DFT results

r2SCAN run on MnFe2PtCo2 in P4mm, No. 99 (remark: doubtful: it relaxed to a cell whose proportions differ from the given one's by over 8%) finished: calculated bandgap = 0.00 eV